Calculated properties

| formula | symmetry | case | functional | remark | result | experimental value |
|---|---|---|---|---|---|---|
| rock-salt MnO | Fm-3m | (001) surface, 13.0 Å film | DFT (PBEsol) | not the ground state | electron work function 3.1 eV | - |
| ordered In$_{0.75}$Ga$_{0.25}$N | R3m | - | HSE06 hybrid DFT | - | calculated lowest direct bandgap 0.816 eV | - |
| ordered W$_{0.5}$Mo$_{0.5}$Si | P$\bar{6}$m2 | neutral Mo-on-W antisite defect, 36-atom simulation cell | DFT (PBE) | - | average nearest-neighbor outward relaxation at the defect site -0.008 Å; largest displacement of a host atom 0.009 Å | - |
| (010) RhPbBi surface | Ima2 | film 13.4 angstroms in thickness | rev-vdW-DF2 | - | calculated E$_{g}$ 0.0 eV | - |
| Ge$_{2}$HfSi$_{3}$N$_{8}$ | Pm | - | DFT (PBEsol) | - | energy of mixing ΔE$_{mix}$ (reference states: GeSi$_{2}$N$_{4}$ and GeHf$_{2}$N$_{4}$, both in space group Pm) 74.11 meV/atom | - |
| ordered Si$_{0.25}$Ge$_{0.75}$C | Pm$\bar{3}$m | - | r2SCAN+rVV10 | doubtful: the cell and its end members may not have kept one structure | energy of mixing ΔE$_{mix}$ (reference states: GeC and SiC, both in space group Fm$\bar{3}$m) 57.23 meV/atom | - |
| V3MoO6 | R3 | - | vdW-DF | doubtful: it includes the strain energy of another functional's geometry | E$_{form}$ -2.3 eV/atom | - |
| (001) InBi surface | P4/nmm | film 9.7 angstroms in thickness | DFT (PBE) | doubtful | density of states N(E) averaged over approximately E$_{F}$ ± 0.2 eV 0.334 states/eV per atom | - |
| (11$\bar{2}$0) β-MoB$_{2}$ surface | - | film 9.1 angstroms in thickness | DFT (PBEsol) | - | calculated E$_{g}$ 0.0 eV | bulk MoB2 (hexagonal, P6/mmm): band gap = 0 eV (metallic, no gap) |
| Mn$_{2}$IrAu | P4/mmm | - | DFT (PBEsol) | not the ground state | volume per atom 14 Å3/atom | - |
| (010) In$_{2}$GaAsSb$_{2}$ surface | Imm2 | film 6.7 angstroms in thickness | r2SCAN meta-GGA | - | electron affinity (EA) 4.6 eV | - |
| Ba$_{2}$ZrTiO$_{6}$ | P4mm | substitutional Y impurity at the Ba site, substituted fraction x = 1/6 | DFT-LDA | - | lattice parameter a 5.656 Å; c lattice constant 4.110 Å; ΔV$_{atom}$/V$_{atom}$ -1.256 % | - |
| HfTiO4 | P21 | (001) surface, 5.1 Å film | LDA+U | - | ionisation energy 4.9 eV | - |
| Al3In | I4/mmm | - | DFT (PBE) | - | lattice parameter a 4.155 Å; c lattice constant 8.930 Å; ρ 4.218 g/cm3; average nearest-neighbor distance 2.938 Å; closest atom–atom distance 2.938 Å | - |
| Ti$_{2}$ZrCN$_{2}$ | P3m1 | substitutional B impurity at the N site (next to 6 Ti), 12.5% B substitution | r2SCAN meta-GGA | - | density of states N(E) averaged over approximately E$_{F}$ ± 0.4 eV 0.303 states/eV per atom | - |
| CdSe | Fm$\bar{3}$m | - | optB88-vdW | doubtful | density of states N(E) averaged over approximately E$_{F}$ ± 0.4 eV 0.179 states/eV per atom | - |